r²SCAN+D3(BJ) run on AgCu2PS4 [Pmn21, no. 31], Mo atom occupying a P lattice site, 1 in every 4 substituted finished: energy of substitution = -0.27 eV
DFT-PBEsol run on Cd3Zn4S3Te4 [R3m, no. 160], As atom occupying a Te lattice site (next to 1 Cd and 3 Zn), 1 in every 12 substituted (remark: doubtful: it relaxed to a cell whose proportions differ from the given one's by over 8%) finished: total spin moment ms of the cell = 0.222 μB, largest local magnetic moment (spin contribution) = 0.049 μB
DFT-r2SCAN run on Nb3W3Mo [Cm, no. 8], Bi atom occupying a W lattice site (site 1 of 3), 1 in every 12 substituted finished: density of electronic states g(E) within roughly 0.4 eV on either side of the Fermi level = 0.647 states/eV per atom
DFT-PBEsol run on La3RhAu [Cmcm, no. 63] finished: density of electronic states g(E) within roughly 0.2 eV on either side of the Fermi level = 0.917 states/eV per atom
r²SCAN+D3(BJ) run on ZrSnS3Se [Pmn21], sheet, 5 layers (remark: doubtful) finished: electron affinity = 6.17 eV
DFT-r2SCAN run on B2 TiZn [Pm-3m, no. 221], neutral antisite Ti on the Zn sublattice, 32-atom simulation cell, Zn-rich chemical potentials finished: E_f = 1.24 eV
MACE-MPA-0+D3(BJ) (machine-learned potential) run on LaTaN2O [Pmc21, no. 26], Zr atom occupying a La lattice site (8-fold site), 1 in every 8 substituted (remark: doubtful) finished: energy of substitution = 1.39 eV
DFT (LDA) run on ScIn2GaN4 [Cm, no. 8], Cd atom occupying a Sc lattice site, 1 in every 4 substituted (remark: doubtful: it includes the strain energy of another functional's geometry) finished: energy of substitution = 6.06 eV
Stillinger-Weber (force field) run on CdHg4Se2Te3 [R3m, no. 160] finished: lowest zone-center optical phonon frequency (negative if imaginary) = 23.90 cm-1
DFT-PBEsol run on Ca3Au4Zn2In2 [P-3m1, no. 164], neutral native Zn interstitial, 33-atom cell, μi = μi(pure element) (remark: doubtful) finished: E_f = 0.13 eV
DFT-r2SCAN run on SrAu2SiSe4 [I222, no. 23], (010) surface plane, 19.3 Å thin film finished: electron affinity = 3.89 eV
DFT-PBEsol run on Sc5AgS8 [I-4m2], P substituting for S (next to 4 Sc), 1 in 16 finished: energy of substitution = 2.98 eV
DFT-PBEsol run on MgZnO2 [P4/nmm, no. 129], (100) surface plane, 9.0 Å thin film finished: electron affinity = 3.82 eV
DFT-HSE06 run on hafnium germanate [C2/c, no. 15], Rh atom occupying a Ge lattice site, 1 in every 4 substituted (remark: doubtful) finished: theoretical largest gap near EF = 2.009 eV
TASK run on SbAsTe3 [Pnma], sheet, 3 layers finished: electron affinity = 3.79 eV
DFT-r2SCAN run on ZrNbSe4, Bi atom occupying a Zr lattice site in a sheet, 1 in every 6 substituted finished: energy of substitution = 3.96 eV
DFT-PBEsol run on La2Pd3AuGa4 [P-4m2], neutral Ga vacancy (site 2 of 3), 30-atom cell, from the pure elements finished: E_f = 1.76 eV
DFT-PBEsol run on Mg2Hg8SeS7Te2 [C2, no. 5] finished: E_f = -0.40 eV per atom
HSE03 run on MgHfPd2 [P63/mmc, no. 194] finished: density of electronic states g(E) within roughly 0.4 eV on either side of the Fermi level = 0.516 states/eV per atom
DFT-r2SCAN run on RhAuCu2 [P4/mmm, no. 123], neutral Au-site vacancy, 32-atom cell, μi = μi(pure element) finished: E_f = 1.02 eV
RS-DDH run on BaMgSeSO8 [R3, no. 146] finished: theoretical band gap = 7.89 eV
DFT-r2SCAN run on WFeIr6 [P4/mmm, no. 123], Au atom occupying an Ir lattice site (site 2 of 2), 1 in every 24 substituted finished: density of electronic states g(E) within roughly 0.4 eV on either side of the Fermi level = 0.577 states/eV per atom, total spin moment ms of the cell = 0.000 μB, largest local magnetic moment (spin contribution) = 3.448 μB
DFT-r2SCAN run on Ba6RhPd2Au [R3, no. 146], Zn atom occupying a Rh lattice site, 1 in every 4 substituted finished: energy of substitution = 0.40 eV
DFT-HSE06 run on Nb8Ge [Fmmm, no. 69] (remark: doubtful: it includes the strain energy of another functional's geometry) finished: E_f = -0.10 eV per atom
DFT-r2SCAN run on Ca3Ag8 [Im-3m, no. 229], In atom occupying an Ag lattice site (6-fold site), 1 in every 32 substituted finished: unit cell dimension a = 9.939 angstrom, average nearest-neighbor distance at the 6-coordinate dopant site = 2.795 angstrom, change in average atomic volume = 0.464 %
DFT-PBEsol run on BeHgZn2Te4 [I-4] finished: theoretical largest gap near EF = 1.080 eV, theoretical electronic gap between occupied and empty levels = 1.080 eV
HSE06+D3(BJ) run on HfZrS2Te2 [Cm, no. 8] (remark: doubtful: it includes the strain energy of another functional's geometry) finished: E_f = -1.42 eV per atom
GAM run on CaCuAl [Pnma], (100) surface, 14.0 Å film finished: work function φ = 3.71 eV
DFT (LDA) run on LaIrSiP [P4/nmm, no. 129] finished: density of electronic states g(E) within roughly 0.4 eV on either side of the Fermi level = 0.354 states/eV per atom
HSE03 run on Mn2SnF6 [P-31m, no. 162], (11-20) surface plane, 8.3 Å thin film finished: largest local magnetic moment (spin contribution) = 4.426 μB
DFT-PBEsol run on Fe3PtPd2 [Pmmm, no. 47], neutral antisite Pt on the Fe sublattice (next to 4 Fe and 8 Pd), 36-atom cell, μi = μi(pure element) finished: E_f = -0.25 eV
DFT-r2SCAN run on MgLaPt2Al2 [P-3m1], Mn substituting for Mg, 1 in 6 finished: unit cell dimension a = 4.373 angstrom, unit cell dimension c = 7.119 angstrom, average nearest-neighbor distance at the 12-coordinate dopant site = 2.843 angstrom, change in average atomic volume = -0.593 %